Computed values

compound	case	method	remark	bulk stress σxx at the same strain (x along the 5.18 Å in-plane cell edge, tension positive) [GPa]	bulk stress σyy at the same strain (y in-plane and perpendicular to the 5.18 Å cell edge, tension positive) [GPa]	unsigned in-plane shear stress of the strain-matched bulk in the direction of the 5.18 Å cell edge [GPa]	surface stress along the 5.18 Å cell edge (tensile positive) [N/m]	surface stress ⊥ 5.18 Å cell edge (+ tensile, − compressive) [N/m]	absolute in-plane shear surface stress parallel to the 5.18 Å cell edge [N/m]
substrate-free ZrO2 film 6 cation layers thick, cut parallel to the (001) plane of the antipolar Pbca crystal	indices based on a 10.1 × 5.3 × 5.1 Å unit cell, -1.5% in-plane biaxial strain, no adsorbates	r2SCAN+rVV10	not checked against measurements	-8.06	-6.74	0.01	2.10	2.15	0.00